half-Heusler TaCoSn [F-43m] by HSE06 + SOC -> carrier concentration n = p in the undoped material at 900 K 6.1e+16 cm⁻³
Mn2TiO6 [P-31m], at 300 K by r2SCAN+U -> a-axis lattice thermal conductivity 16 W m-1 K-1, κL along b 16 W m-1 K-1, c-axis lattice thermal conductivity 14 W m-1 K-1
LiCa3SbO6 [R-3c], hole transport by HSE06 + SOC -> max. power factor/τ (T = 300 K) 23 ×10¹⁰ W/(m K² s), max. power factor/τ (T = 600 K) 33 ×10¹⁰ W/(m K² s), max. power factor/τ (T = 900 K) 34 ×10¹⁰ W/(m K² s)
Zr2Ni2AlSb [I-42d] by r2SCAN meta-GGA -> √⟨u²⟩ per Cartesian component for Zr at 298 K 0.063 angstrom, √⟨u²⟩ per Cartesian component for Ni at 298 K 0.067 angstrom, √⟨u²⟩ per Cartesian component for Al at 298 K 0.073 angstrom, √⟨u²⟩ per Cartesian component for Sb at 298 K 0.063 angstrom